r²SCAN ΔSCF run on h-boron nitride (P63/mmc), B-site Si next to a vacancy on the B sublattice (Si_{B}–V_{B}), at the measured lattice, charge 0, atom: B with 2 N at 1.41 to 1.44 Å and 1 Si at 2.00 Å, 2.0 Å from the defect (remark: such values missed their lab check, which had only other elements) finished: B 1s BE shift vs. pristine crystal = -1.37 eV, initial-state term of ΔE_B(B 1s) (defective minus perfect crystal) = -0.69 eV, final-state relaxation contribution to the B 1s BE shift from the perfect-lattice value = -0.68 eV